Computed values

With DFT-PBEsol, we obtain for Rb2Cu2SSe [Amm2] an electron band mass of 0.36 mₑ. With vdW-DF2, we obtain for AuLa2LiO2STe [Pmm2] (superlattice with 1/1 periodicity) an electron band mass of 0.28 mₑ. Calculations on indium monosulfide (InS) [Pnnm] with DFT-PBEsol yield an electron band mass of 0.24 mₑ. Measurements on it find an electron mass of 0.4 m_e (orthorhombic). Calculations on Fe4GeSiTi2 [P4/nmm] (superlattice with 2/2 periodicity) with DFT-r2SCAN (remark: doubtful) yield an electron band mass of 1.33 mₑ. Calculations on Li2RbSeTeTl [P4mm] (superlattice with 1/1 periodicity) with DFT-PBEsol yield an electron band mass of 0.48 mₑ. With PBEsol+D3, we obtain for BaLi2O2 [I4_1/amd] an electron band mass of 0.41 mₑ. With DFT-r2SCAN, we obtain for Bi2CsPt2Rb3Sb2 [Amm2] (superlattice with 1/1 periodicity) an electron band mass of 0.24 mₑ. With DFT-PBEsol, we obtain for Al2LaO6Sc [P4/mmm] (superlattice with 2/2 periodicity) an electron band mass of 0.86 mₑ. Calculations on YBiO3 [P-3m1] (2 + 2 superlattice) with DFT-r2SCAN yield an electron band mass of 0.57 mₑ. With DFT-PBEsol, we obtain for ZrSnSi2O8 [I-4] (1 + 1 superlattice) an electron band mass of 0.47 mₑ. Calculations on B2C2LiNa [P-3m1] (superlattice with 1/1 periodicity) with mBJ yield an electron band mass of 0.57 mₑ. With DFT-PBEsol, we obtain for GaNb2O8Sc [P-1] (superlattice with 2/2 periodicity) (remark: doubtful) an electron band mass of 1.67 mₑ. With DFT-HSE06, we obtain for BeMgCdSSe2 [Pmm2] (1 + 1 superlattice) an electron band mass of 0.21 mₑ. Calculations on C2CuK [P4_2/mmc] with DFT-PBEsol yield an electron band mass of 0.37 mₑ. Calculations on SSeSn2 [P-1] (superlattice with 2/2 periodicity) with r2SCAN+rVV10 yield an electron band mass of 0.20 mₑ. Calculations on As2CaRb2Sr [P-4m2] with DFT-HSE06 yield an electron band mass of 0.23 mₑ. With HLE17, we obtain for CaGe2O6Sr [Pmma] (superlattice with 2/2 periodicity) an electron band mass of 0.21 mₑ. With r2SCAN+rVV10, we obtain for Br2CaPbSe2Tl2 [R3m] (superlattice with 1/1 periodicity) an electron band mass of 0.53 mₑ. Calculations on GaIn3S2SeTe [Pm] (superlattice with 3/3 periodicity) with DFT-PBEsol yield an electron band mass of 0.26 mₑ. With optB88-vdW, we obtain for K6OS2 [P-3m1] an electron band mass of 0.34 mₑ. Calculations on Al2AsGaInPSb2 [P1] (superlattice with 1/1 periodicity) with EV93 (remark: doubtful) yield an electron band mass of 0.19 mₑ. With DFT-PBEsol, we obtain for monoclinic magnesium tungstate an electron band mass of 2.18 mₑ. With DFT-PBEsol, we obtain for Si3Sn [I-42d] an electron band mass of 0.25 mₑ. Calculations on Ge2SSeSn2Te2 [Pc] (superlattice with 2/2 periodicity) with DFT-r2SCAN (remark: doubtful) yield an electron band mass of 0.23 mₑ. With r2SCAN+D3(BJ), we obtain for AlGaIn2Se6 [R3m] (superlattice with 1/1 periodicity) an electron band mass of 0.16 mₑ. With DFT-HSE06, we obtain for CeSnO4 [P4/mmm] (1 + 1 superlattice) an electron band mass of 0.31 mₑ. With DFT-PBEsol, we obtain for Ag2AlGaS4 [P3m1] (superlattice with 3/3 periodicity) an electron band mass of 0.40 mₑ. With DFT-PBEsol, we obtain for La2NbO8Ta [Cm] (superlattice with 1/1 periodicity) an electron band mass of 1.07 mₑ. Calculations on BaLa2N2O2Sr [R3m] (superlattice with 1/1 periodicity) with DFT-r2SCAN yield an electron band mass of 0.65 mₑ. With MS-PBEl, we obtain for RbCuC2 [P42/mmc] an electron band mass of 0.48 mₑ. With DFT-r2SCAN, we obtain for Ca2Cl6LiNa [R3] (superlattice with 2/2 periodicity) an electron band mass of 0.45 mₑ. Calculations on BrSbSr2 [R-3m] with mBEEF yield an electron band mass of 0.45 mₑ.